DFT results

## monoclinic hafnium(IV) oxide, Te substitutional on O, at the O site with 3 Hf neighbors (average distance 2.08 Å), spin moment 0 μB in the +2 charge state and 1 μB in the +1 charge state
r2SCAN results
remark: it has rearranged away from the named sites; one charge is never the lowest (negative U); such energies were too low in their lab check
vertical transition energy for radiative electron capture, initial charge state +2: 0.67 eV
E<sub>opt</sub> (vertical), electron photoionization to the conduction band from charge +1: 3.78 eV